Computed values

Mo4Nb3Ru (P4/mmm, tetragonal) / MACE-MPA-0 (machine-learned potential) / G_VRH: 67.06 GPa / VRH Young's modulus: 185.7 GPa / elastic tensor component C11: 395.5 GPa / elastic tensor component C12: 204.1 GPa / elastic tensor component C13: 194.9 GPa / elastic tensor component C33: 437.8 GPa
GaSSeTl (P3m1, trigonal) / LDA / G_VRH: 18.92 GPa / VRH Young's modulus: 47.92 GPa / elastic tensor component C11: 79.49 GPa / elastic tensor component C12: 22.00 GPa / elastic tensor component C13: 22.16 GPa / elastic tensor component C33: 36.80 GPa